Simulation summary

BaMn₂Al₂ (space group I4/mmm); r2SCAN; frequency of the lowest Γ-point optical mode (negative values denote imaginary frequencies): 87.66 cm⁻¹
LiAgGeN₂ (space group P4̄m2); LDA; frequency of the lowest Γ-point optical mode (negative values denote imaginary frequencies): 41.66 cm⁻¹
Zr2Au2Al3Ga (space group Fmmm); PET-MAD-S 1.6 (machine-learned potential); frequency of the lowest Γ-point optical mode (negative values denote imaginary frequencies): 49.47 cm⁻¹
MnTiMoCo (space group P4mm); PET-OMat-S (machine-learned potential); frequency of the lowest Γ-point optical mode (negative values denote imaginary frequencies): 154.7 cm⁻¹
CdGa₂SiAs₄ (space group I4̄2m); PET-OMat-S+D3(BJ) (machine-learned potential); frequency of the lowest Γ-point optical mode (negative values denote imaginary frequencies): 47.47 cm⁻¹
C13H16Ru (space group P-1), at 2 GPa; rVV10; frequency of the lowest Γ-point optical mode (negative values denote imaginary frequencies): 50.19 cm⁻¹
CoIr₂Zn (space group P4mm); PBEsol; frequency of the lowest Γ-point optical mode (negative values denote imaginary frequencies): 127.2 cm⁻¹
VGa (space group Cmcm); PBEsol; frequency of the lowest Γ-point optical mode (negative values denote imaginary frequencies): 36.83 cm⁻¹
MgZrSe₂ (space group P6₃/mmc); PBEsol; frequency of the lowest Γ-point optical mode (negative values denote imaginary frequencies): 66.67 cm⁻¹
Pb₇S₆Se (space group R3̄); PET-MAD-S 1.6 (machine-learned potential); frequency of the lowest Γ-point optical mode (negative values denote imaginary frequencies): 42.44 cm⁻¹
Ca₂GaTaO₆ (space group I4/m); SevenNet-l3i5 (machine-learned potential); frequency of the lowest Γ-point optical mode (negative values denote imaginary frequencies): -132.4 cm⁻¹
ordered Mg₀.₂₅Cd₀.₇₅Se₀.₂₅Te₀.₇₅ (space group Amm2); PET-MAD-S 1.6 (machine-learned potential); frequency of the lowest Γ-point optical mode (negative values denote imaginary frequencies): 29.31 cm⁻¹